First-principles data

With DFT-r2SCAN, we obtain for an H atom (neighbours Ga at 1.70 Å (which has 3 O), Zn at 1.70 Å (3 O); nearest O at 2.61 and 2.76 Å) at an O vacancy holding one H (charge 0; as H on metal; the missing O was bonded to 2 Ga and 2 Zn; nearest metals Zn at 1.9 Å, Ga at 2.1 Å, Ga at 2.1 Å, Zn at 2.3 Å and Zn at 3.2 Å) in amorphous Ga-Zn-O with Ga:Zn = 1:1 (remark: a learned potential made the glass; this form is never the stable one in HSE06) a local s spin magnetization inside the PAW sphere of 0.007 electrons.

With r2SCAN+rVV10//rev-vdW-DF2, we obtain for *Al(CH3)3F → *Al(CH3)3 + *F over Mo(321) (remark: the same calculation in rev-vdW-DF2 missed its lab check; a bond is so stretched that an adsorbate may be little more than its pieces; only an estimate, as no saddle converged) an activation barrier relative to the adsorbed reactant of 0.36 eV.